First-principles data

| Compound | Symmetry | Method | Result |
|---|---|---|---|
| orthorhombic La₄Sb₃O₄ | Amm2 | DFT-r2SCAN | N(EF) 0.13 per eV per atom |
| monoclinic promethium yttrium chloride (PmYCl₃) | C2/m | r2SCAN+rVV10 | b-axis hole effective mass 1.5 m_0; mh* (∥ a) 1.8 m_0; effective hole mass along the ab-plane normal 48 m_0 |